RPBE ΔSCF on r2SCAN+rVV10 geometries run on clean C54-TiSi₂(001) slab, surface Ti atom (bonded to 8 Si, and to Cl and Si of the adsorbate; level with the adsorbate-free surface's top heavy atom; one of 2 alike) beside intact adsorbed SiCl2, coverage 0.64 per nm² (remark: its lab check passed, but had no case like this; the thin slab distorts; the surface is metastable, as it has a lower form; at best metastable, as a reacted form is lower) finished: core-level Ti 2p3/2 binding-energy shift (relative to the substrate's own line) = 0.45 eV
PBEsol ΔSCF on r2SCAN+rVV10 geometries run on OH-terminated anatase TiO₂(001) (4.7 terminal OH nm⁻²), surface Ti atom (bonded to 5 O, and to F of the adsorbate; 1.5 Å below the adsorbate-free surface's top heavy atom) beside reacted HF (split into F (on Ti) and H (on O)), coverage 0.78 per nm² (remark: its lab check passed, but had no case like this; the real surface's full reconstruction is left out; other products may be lower; less sure for a transition metal in a compound) finished: core-level Ti 2p3/2 binding-energy shift (relative to the substrate's own line) = 0.00 eV
r2SCAN ΔSCF on r2SCAN+rVV10 geometries run on bare TiN(100), surface Ti atom (bonded to H and 5 N; 0.1 Å below the adsorbate-free surface's top heavy atom; one of 3 alike) beside the adsorbed product of the step SiH3* → SiH2* + H* (earlier: SiH3(NiPr2) dissociates at its bond to NiPr2), coverage 0.86 per nm² (remark: its lab check passed, but had no case like this; the product may have lower forms) finished: core-level Ti 2p3/2 binding-energy shift (relative to the substrate's own line) = 0.08 eV, initial-state part of the Ti 2p3/2 shift (relative to the substrate's own line) = 0.14 eV, final-state (screening) part of the Ti 2p3/2 shift (relative to the substrate's own line) = -0.06 eV